one Sr adatom on free-standing monolayer h-BN carrying a single Stone-Wales defect, at the transition state for crossing the sheet; r2SCAN+rVV10 (remark: the atom heals the defect); h above the central plane of the sheet: -0.17 Å; Bader charge of Sr: 1.49 e; Sr magnetic moment (Hirshfeld): 0.00 μB; total magnetic moment: 0.0 μB; shortest Sr–N distance d_min: 2.18 Å; shortest Sr–B distance d_min: 2.56 Å
single Ca atom on free-standing monolayer 1H-WSe2 with a V_WSe3 vacancy complex (one W and three neighbouring Se, cut from the upper face), at the lowest-energy site; r2SCAN+rVV10; h above the central plane of the sheet: 0.74 Å; Bader charge of Ca: 1.42 e; Ca magnetic moment (Hirshfeld): 0.00 μB; total magnetic moment: 0.0 μB; shortest Ca–Se distance d_min: 2.97 Å; shortest Ca–W distance d_min: 3.44 Å
single Sr atom on free-standing monolayer 1H-MoSe2 with a V_MoSe3 vacancy complex (one Mo and three neighbouring Se, cut from the upper face), adsorption geometry, approach from the underside; r2SCAN+rVV10 (remark: this method missed its lab check); h above the central plane of the sheet: -2.31 Å
one V atom on a substrate-free 1T-PtS2 single layer with an isolated S vacancy in the upper atomic plane of S, adsorption geometry, approach from the underside; r2SCAN+rVV10 (remark: this method missed its lab check); h above the central plane of the sheet: -2.40 Å
lone zirconium atom on a free-standing one-layer GaS membrane with one missing S atom in the top face, at the transition state for crossing the sheet; r2SCAN+rVV10; h above the central plane of the sheet: -3.43 Å; Bader charge of Zr: 1.69 e; Zr magnetic moment (Hirshfeld): 0.10 μB; total magnetic moment: 0.0 μB; shortest Zr–S distance d_min: 2.43 Å; shortest Zr–Ga distance d_min: 2.52 Å
Nb adatom on a free-standing 1H-MoSe2 monolayer containing a single top-layer Se vacancy, binding site reached from above the sheet; r2SCAN+rVV10 (remark: this method missed its lab check); h above the central plane of the sheet: 1.93 Å